First-principles data

Calculations on a neutral Zn-on-Fe antisite in Fe2ZnAl (P4/mmm) (32-atom cell, from the pure elements) with HSE06 (remark: doubtful: it includes the strain energy of another functional's geometry) yield a formation energy of 0.29 eV.
Calculations on Ge7C (Pmm2) with TASK yield a density of states within about 0.4 eV of the Fermi level of 0.044 states/eV per atom.
Calculations on a CuSbSe(0 1 0) slab (Pnma) (10.2 Å slab) with r²SCAN+D3(BJ) yield a computed band gap of 0.00 eV.
With N12, we obtain for Ni_Si (4-fold site) in ScPt2Si2 (P4/nmm) (1-in-16 replacement) (remark: doubtful: it includes the strain energy of another functional's geometry) a substitution energy of 0.66 eV.
With r²SCAN, we obtain for Ga_Si in ordered Si0.5Sn0.375Ge0.125 (P-43m) (with 6.25% gallium) a density of states within about 0.4 eV of the Fermi level of 0.157 states/eV per atom.
With BEEF-vdW, we obtain for O_N in Ca2Fe2Ge2N (C2/m) (1-in-4 replacement) (remark: doubtful: it includes the strain energy of another functional's geometry) a substitution energy of -1.32 eV.
Calculations on a neutral C interstitial in Fe3Pt4Ni5 (P-4m2) (48-atom cell) with r²SCAN yield a largest shift of a host atom of 0.136 Å.
Calculations on neutral Si_Ni in Mg2Ni3Si (R-3m) (24-atom supercell, referenced to the pure elements) with r²SCAN yield a formation energy of 0.46 eV.
Calculations on SnO (Pca21) with EV93 yield a computed band gap of 1.80 eV. Experimentally, SnO (P4/nmm) has a band gap of 0.7 eV (indirect, optical absorption).
With r²SCAN+rVV10, we obtain for the (11-20) surface of Sn2Ge3SeTe4 (R3m) (4.3 Å film) an ionization potential of 4.98 eV.
With DD-RSH-CAM, we obtain for α-arsenic(III) telluride (C2/m) a computed widest gap near the Fermi level of 0.658 eV and a computed gap between filled and empty levels of 0.658 eV. In the lab, it shows a band gap of 1.0 eV (298 K).
With r²SCAN, we obtain for a MgSiPAs(0 1 0) slab (Cc) (8.3 Å slab) an ionization potential of 5.38 eV.